According to r2SCAN, Ti3Pt2Ga in P4/mmm (remark: metallic, and in good metals electrons carry most of the heat) has an electronic thermal conductivity κe at 300 K estimated using the Wiedemann-Franz law of 23 W/m·K, a Pugh's ductility index (B/G) of 1.81, a longitudinal wave velocity of 5.23 km s⁻¹, a shear sound velocity of 2.95 km s⁻¹, a mean sound velocity vm of 3.28 km s⁻¹, a θD of 391 K and a minimum lattice contribution to the thermal conductivity of 0.99 W/m·K. According to r2SCAN + SOC, KNaHgS₂ in Cmme has a valence-band spin splitting of 0.00 meV, a spin-splitting parameter α of the valence band of 0.00 eV Å, a conduction-band spin splitting of 0.00 meV and a linear spin-splitting coefficient of the conduction band of 0.00 eV Å. At the r2SCAN level, SmPtF₇ in P2₁/c shows a valence-band separation Ev1 − Ev2 of 0.00 eV. At the r2SCAN level, CsCl-type TmMg shows a C_abs/V of a small sphere in water (400–700 nm) of 19 μm²/μm³ and a C_abs/V of a small sphere in water (700–1350 nm) of 6.4 μm²/μm³. At the HSE06 level, Mn₃(P₂O₇)₂ in P1 shows a magnitude of the largest Mn magnetic moment within atomic spheres of 4.12 μB. At the r2SCAN+rVV10 level, Lu₂Br₃ in C2/m shows an electron DOS mass mde of 2.3 m_0, an effective density of states in the conduction band at 300 K of 8.9e+19 per cm³, an energy separation between the two lowest conduction bands of 0.33 eV, a mh of 4.2 m_0, a hole density-of-states effective mass of 6.6 m_0 and a VB effective density of states at 300 K of 4.3e+20 per cm³. At the r2SCAN+rVV10 level, C₁₀H₁₅Cl₂N₃Zn in P1̄ shows a number of electrons in occupied 2p states per C atom of 2.9, a VBM-referenced center of mass of the occupied C 2p partial DOS of -5.11 eV, a number of electrons in occupied 3p states per Cl atom of 5.7 and a VBM-referenced center of mass of the occupied Cl 3p partial DOS of -1.21 eV. At the r2SCAN level, BaPd₂Al₃ in Cmcm (remark: metallic, and in good metals electrons carry most of the heat) shows a Pugh's ductility index (B/G) of 2.04, a longitudinal wave velocity of 4.97 km s⁻¹, a shear sound velocity of 2.71 km s⁻¹, a mean sound velocity vm of 3.02 km s⁻¹, a θD of 330 K and a minimum lattice contribution to the thermal conductivity of 0.78 W/m·K.